DFT results

compound & space group & case & functional & remark & result \\
\hline
Sc$_{4}$AsTe$_{3}$ & P6$_{3}$/mmc & - & DFT (r2SCAN) & - & bulk modulus 73 GPa \\
Cu2AlS3 & Cc & - & r²SCAN, at 300 K with vibrations & - & volume at 300 K with vibrations by r2SCAN 18.28 Å³ per atom \\
BaTa4O6 & P4/mmm & temperature: 300, mass of: O, mass: 32.0 & Boltzmann equation in the hybrid HSE06, with O's mass set to 32 & without scattering by electrons; metallic, and in good metals electrons carry most of the heat; the lattice part leaves out scattering by electrons, so may be too high & lattice thermal conductivity along b at 300 K by the Boltzmann equation in HSE06, with one element's mass changed 12.37 W/(m K); lattice thermal conductivity along c at 300 K by the Boltzmann equation in HSE06, with one element's mass changed 5.94 W/(m K) \\
Pd$_{4}$Se & P$\bar{4}$2$_{1}$c & - & r²SCAN+rVV10 & - & shear modulus 42 GPa; Young's modulus 115 GPa \\